Calculated properties

Task: estimate the HSE06+SOC result for holes in LuCuO2 in R-3m.
Answer: Seebeck coefficient at 600 K and a carrier concentration of 1e+18 cm⁻³ 840 μV/K, Seebeck coefficient at 600 K and a carrier concentration of 1e+19 cm⁻³ 641 μV/K, Seebeck coefficient at 600 K and a carrier concentration of 1e+20 cm⁻³ 443 μV/K and Seebeck coefficient at 600 K and a carrier concentration of 1e+21 cm⁻³ 246 μV/K

Task: estimate the HSE06+SOC result for electrons in ZrS2 in P63mc.
Answer: Seebeck coefficient at 600 K and a carrier concentration of 1e+18 cm⁻³ -738 μV/K, Seebeck coefficient at 600 K and a carrier concentration of 1e+19 cm⁻³ -539 μV/K, Seebeck coefficient at 600 K and a carrier concentration of 1e+20 cm⁻³ -342 μV/K and Seebeck coefficient at 600 K and a carrier concentration of 1e+21 cm⁻³ -151 μV/K

Q: What does r²SCAN+SOC give for holes in CuAu-ordered CuInTe2 in P-4m2 (remark: The undoped crystal's own electrons and holes change the coefficient by 10 μV/K or more up to 10¹⁸ per cm³ at 300 K, up to 10¹⁹ at 600 K and up to 10²⁰ at 900 K, and the second set's often at heavier doping and lower temperature too. Those values, of which some even have their sign reversed, hang on the gap, and on giving electrons and holes the same relaxation time. r2SCAN usually makes a gap too narrow. HSE06 gives these bands a gap of 0.63 eV)?
A: The Seebeck coefficient at 600 K and a carrier concentration of 1e+18 cm⁻³ is -98 μV/K, the Seebeck coefficient at 600 K and a carrier concentration of 1e+19 cm⁻³ is 230 μV/K, the Seebeck coefficient at 600 K and a carrier concentration of 1e+20 cm⁻³ is 168 μV/K and the Seebeck coefficient at 600 K and a carrier concentration of 1e+21 cm⁻³ is 67 μV/K.

Task: estimate the r²SCAN+SOC result for conduction electrons in TiNbSbO6 in P-1, No. 2.
Answer: Seebeck coefficient at 600 K and a carrier concentration of 1e+18 cm⁻³ -817 μV/K, Seebeck coefficient at 600 K and a carrier concentration of 1e+19 cm⁻³ -618 μV/K, Seebeck coefficient at 600 K and a carrier concentration of 1e+20 cm⁻³ -420 μV/K and Seebeck coefficient at 600 K and a carrier concentration of 1e+21 cm⁻³ -222 μV/K